Sc4Pt2AgAu intermetallic in R-3m, #166 by r²SCAN => shear modulus μ 36.6 GPa, modulus of elasticity in tension 100 GPa, Poisson's ratio 0.37, density ρ 9.78 g/cm^3, bulk modulus (K) 125 GPa, elastic anisotropy index Aᵁ 0.12
neodymium yttrium sulfide NdYS3 in Pnma, #62 by r²SCAN (remark: 4f levels left out) => computed minimum vertical gap between the valence and conduction bands 1.08 eV
PbNi(SeO3)2 in Cmc21 by HSE06 => max. abs. magnetic moment per Ni atom (within atomic spheres) 1.72 Bohr magnetons
MnCuAu2 intermetallic in Fm-3m, #225 by r²SCAN => N(EF) with SOC 0.31 per eV per atom
Rh2NbIn intermetallic in P4/mmm, #123 by r²SCAN => electric field gradient (EFG) Vzz at rhodium nuclei 2.22 ×10²¹ V/m², asymmetry parameter η of the Rh EFG tensor 0.00, electric field gradient (EFG) Vzz at niobium nuclei 0.96 ×10²¹ V/m², asymmetry parameter η of the Nb EFG tensor 0.00, size of the Nb NMR quadrupolar coupling CQ 7.46 MHz, highest ν_NQR(Nb) 1.24 MHz
calcium pyroselenite (CaSe2O5) in Pbca, #61 by r²SCAN => energy above the convex hull 0.0 meV atom⁻¹, cohesive energy of the solid 4.24 eV per atom, density ρ 3.82 g/cm^3
FrNaCdS2 in I-4m2 by r²SCAN+rVV10 => electric field gradient (EFG) Vzz at cadmium nuclei 4.33 ×10²¹ V/m², asymmetry parameter η of the Cd EFG tensor 0.00, electric field gradient (EFG) Vzz at sulfur nuclei 8.65 ×10²¹ V/m², asymmetry parameter η of the S EFG tensor 0.96, size of the S NMR quadrupolar coupling CQ 14.5 MHz, highest ν_NQR(S) 8.29 MHz
Y2Pt7Ga12 in P-6 by r²SCAN => 4p orbital population per Ga atom (occupied states) 2.2, centre of gravity of the occupied Ga 4p states with respect to the Fermi energy -4.41 eV
lead chloroiodide (PbICl) in Pnma, #62 by r²SCAN+rVV10 => electric field gradient (EFG) Vzz at chlorine nuclei -2.99 ×10²¹ V/m², asymmetry parameter η of the Cl EFG tensor 0.75, size of the Cl NMR quadrupolar coupling CQ 5.91 MHz, highest ν_NQR(Cl) 3.22 MHz
Sr2NpSe4 in Pbam by r²SCAN+rVV10 => mean Bader atomic volume of strontium 19.8 Å^3, mean Bader atomic volume of neptunium 20.6 Å^3, mean Bader atomic volume of selenium 37.0 Å^3
LaAsP4 in P21/m, #11 by r²SCAN => 5d orbital population per La atom (occupied states) 1.9, VBM-referenced center of mass of the occupied La 5d partial DOS -2.78 eV, 4f orbital population per La atom (occupied states) 0.2, VBM-referenced center of mass of the occupied La 4f partial DOS -1.75 eV, 4s orbital population per As atom (occupied states) 1.6, VBM-referenced center of mass of the occupied As 4s partial DOS -10.46 eV
Nb4W3Cr in P4/mmm by r²SCAN => 4d orbital population per Nb atom (occupied states) 4.2, centre of gravity of the occupied Nb 4d states with respect to the Fermi energy -2.13 eV, 5d orbital population per W atom (occupied states) 4.9, centre of gravity of the occupied W 5d states with respect to the Fermi energy -2.05 eV, 3d orbital population per Cr atom (occupied states) 5.1, centre of gravity of the occupied Cr 3d states with respect to the Fermi energy -1.44 eV
spinel Li2NiGe3O8 by r²SCAN+U => saturation magnetisation μ_0M_s 0.17 T
francium rubidium fluoride Fr2Rb3F6 in C2/m, #12 by HSE06 => computed energy gap for one spin direction 7.53 eV
silver gold antimonide Ag3Au12Sb in P4/mmm, #123 by r²SCAN => mean Bader atomic volume of silver 15.2 Å^3, mean Bader atomic volume of gold 18.5 Å^3, mean Bader atomic volume of antimony 19.3 Å^3
Ba3Cu2Sb4 in C2/m by r²SCAN+rVV10 => distance between the nearest copper and antimony atoms 2.64 angstrom, distance between the nearest barium and antimony atoms 3.39 angstrom, distance between the nearest barium and copper atoms 3.46 angstrom
zirconium tin fluoride ZrSn2F8 in C2/m, #12 by r²SCAN+rVV10 => 4d orbital population per Zr atom (occupied states) 1.5, VBM-referenced center of mass of the occupied Zr 4d partial DOS -5.38 eV, 5s orbital population per Sn atom (occupied states) 1.7, VBM-referenced center of mass of the occupied Sn 5s partial DOS -3.03 eV, 5p orbital population per Sn atom (occupied states) 0.8, VBM-referenced center of mass of the occupied Sn 5p partial DOS -3.69 eV
yttrium rhodium oxide Y6RhO12 in R-3, #148 by r²SCAN => maximum spin moment within an atomic sphere 1.31 Bohr magnetons
calcium copper germanide Ca3Cu2Ge2 in Pbcm, #57 by r²SCAN => partial DOS of Ca 3d states at EF per eV and Ca atom 0.063, partial DOS of Cu 3d states at EF per eV and Cu atom 0.041, partial DOS of Ge 4s states at EF per eV and Ge atom 0.004, partial DOS of Ge 4p states at EF per eV and Ge atom 0.12
Li3Ca2OsO6 in C2/m by r²SCAN => energy above the convex hull 30 meV atom⁻¹, cohesive energy of the solid 5.09 eV per atom, density ρ 4.77 g/cm^3, E_form (SOC) -2.248 eV per atom
Ca2MgIn6 intermetallic in P-3m1, #164 by r²SCAN => reflectivity at 450 nm 71 %, reflectivity at 550 nm 70 %, reflectivity at 633 nm 70 %, reflectivity at 650 nm 69 %
Au5Zn3 intermetallic in P4/mmm, #123 by r²SCAN => L* 90, a* coordinate in CIELAB color space 3, CIELAB b* 12, C* value in CIELAB color space 13
MgCuZn4 intermetallic in Pmma, #51 by r²SCAN => distance between the nearest copper and zinc atoms 2.47 angstrom, distance between the nearest magnesium and copper atoms 2.65 angstrom
BaMg2ZnGa in I4mm by r²SCAN => distance between the nearest zinc and gallium atoms 2.54 angstrom, distance between the nearest magnesium and gallium atoms 2.82 angstrom, distance between the nearest barium and zinc atoms 3.59 angstrom
Mg3ZnGa2 in Cmmm by r²SCAN => hyperbolic bandwidth 0.00 eV, average imaginary part of the interband relative permittivity (800–2500 nm) 30
Ba3Sb2Se7 in C2/c, #15 by r²SCAN+rVV10 => average electron effective mass 1.50 m₀
lanthanum molybdenum nitride LaMoN3 in R3c, #161 by r²SCAN => effective mass of holes in the a–b plane 1.3 m₀, hole effective mass along [001] 1.3 m₀
Sr4Sn2N in I41/amd by r²SCAN => mean Bader charge on strontium atoms 1.31 e, mean Bader charge on tin atoms -1.60 e, mean Bader charge on nitrogen atoms -2.02 e
La2Au2Ga intermetallic in P4/mbm, #127 by r²SCAN => reflectivity at 450 nm 43 %, reflectivity at 550 nm 56 %, reflectivity at 633 nm 61 %, reflectivity at 650 nm 61 %
SrLaAgTe3 in C2/m by r²SCAN+rVV10 => mean Bader charge on silver atoms 0.12 e, mean Bader charge on strontium atoms 1.50 e, mean Bader charge on lanthanum atoms 1.73 e, mean Bader charge on tellurium atoms -1.11 e
AgZnAl2 in C2/m by r²SCAN => unscreened Drude plasma energy 8.64 eV, minimum principal-axis bare plasma energy ħω_p,min 7.00 eV, ħω of the lowest plasmon 13.59 eV, plasmonic figure of merit −ε′/ε″ at 633 nm 1.1, solar absorptance of an opaque sample 19 %, luminous transmittance of a 10 nm thick film 15 %
SiH2ClF in Cmc21, #36 by HSE06 => computed band gap Eg 6.71 eV